## ordered Mg$_{0.25}$Hg$_{0.5}$Zn$_{0.25}$Se [Aem2]
r²SCAN results
mean electron effective mass: 0.09 m_e